First-principles data

## CH3N(CH2)CH3 adsorbed on Ni-terminated δ-Ni2Si(100) (axes b < a < c)
optB88-vdW//rev-vdW-DF2 results
remark: the same calculation in rev-vdW-DF2 missed its lab check
formation energy relative to CH4(g), NH3(g) and H2(g): 1.86 eV

## Me-amd adsorbed on Al-terminated RuAl(100), Me-amd: N,N'-dimethylacetamidinate
optB88-vdW//rev-vdW-DF2 results
remark: the same calculation in rev-vdW-DF2 missed its lab check
formation energy relative to CH4(g), NH3(g) and H2(g): 1.89 eV

## CH3C(CH2)NC(CH2)N(ads) on NiSi(111) with Ni/Si termination
RPBE//rev-vdW-DF2 results
remark: the same calculation in rev-vdW-DF2 missed its lab check
formation energy relative to CH4(g), NH3(g) and H2(g): 6.88 eV

## nitrogen substituting for oxygen in amorphous InGaZnO4 with a low density of 5.24 g/cm³, at an O site originally bonded to Ga at 1.87 Å, In at 2.11 Å, In at 2.15 Å, Fermi level at the conduction band minimum, against ½N2 and ½O2
DD-PBE0 results
remark: a learned potential made the glass; not checked against measurements, and a related check on crystals missed; a single hole may be bound too weakly; one site in one model
defect formation energy, q = 0: 4.65 eV

## CH3C(O)2CHC(CH)O adsorbed on Ru(10-11)
optB88-vdW//rev-vdW-DF2 results
remark: the same calculation in rev-vdW-DF2 missed its lab check
formation energy relative to CH4(g), H2O(g) and H2(g): 4.14 eV

## Si-terminated PtSi(011) slab (axes b < a < c) carrying adsorbed Pt(CH3)2
optB88-vdW//rev-vdW-DF2 results
remark: the same calculation in rev-vdW-DF2 missed its lab check; a pose with a barely broken bond is lower; some starts fell apart, so it may be short-lived
formation energy, ΔE_form, using solid Pt, CH4 gas and H2 gas as references: 0.73 eV

## fluorine incorporated in place of oxygen in an amorphous Ga-Zn-O network (Ga-to-Zn ratio of 1 to 1), at an O site originally bonded to Ga at 1.83 Å, Ga at 1.84 Å, Zn at 1.98 Å, Fermi level at the conduction band minimum, against ½F2 and ½O2
HISS results
remark: a learned potential made the glass; not checked against measurements; one site in one model
defect formation energy, q = +1: 1.03 eV
defect formation energy, q = -1: 0.58 eV

## interstitial H near the interface of Al2O3 on As-terminated In0.5Ga0.5As(001), 9.2 Å into the In0.5Ga0.5As from interface 1, the upper As-terminated (001) face of In0.5Ga0.5As against Al2O3, bonded to 1 As + 1 In at charge +1, bonded to 1 Ga at charge -1, Fermi level at the VBM of In0.5Ga0.5As, against H2 molecules
r²SCAN results
remark: one site in one model; not checked against measurements
formation energy (q = +1): 0.84 eV
formation energy (q = 0): 1.68 eV

## interstitial H near the interface of nitrided SiO2 on 4H-SiC(11-20), 1.5 Å into the amorphous SiO2 from interface 2, bonded to 1 N at charge +1, bonded to 1 Si at charge -1, Fermi level at the VBM of 4H-SiC, against H2 molecules
HSE results
remark: one site in one model; the defect moves or rebonds away from this site; not checked against measurements
formation energy (q = 0): 2.09 eV

## C2* on W(110)
r²SCAN+rVV10//rev-vdW-DF2 results
remark: the same calculation in rev-vdW-DF2 missed its lab check
formation energy relative to CH4(g) and H2(g): 1.30 eV

## Ta(NH2)Cp2 adsorbed on N-terminated ε-TaN(10-11)
optB88-vdW//rev-vdW-DF2 results
remark: the same calculation in rev-vdW-DF2 missed its lab check
ΔEf [Ta(s), CH4(g), NH3(g), H2(g) reference]: 6.84 eV

## NiO(EtCp) adsorbed on Ni(111)
r²SCAN+rVV10//rev-vdW-DF2 results
remark: the same calculation in rev-vdW-DF2 missed its lab check
ΔEf [Ni(s), CH4(g), H2O(g), H2(g) reference]: 6.73 eV